Computed values

crystal; space group; system; functional; result
MnZn3; P63/mmc; (11-20) surface; DFT-r2SCAN; E_surf 1.20 J m⁻²
rhombohedral V2MgN3; R-3m; -; DFT-r2SCAN; "shear modulus 187 GPa; tensile modulus 456 GPa"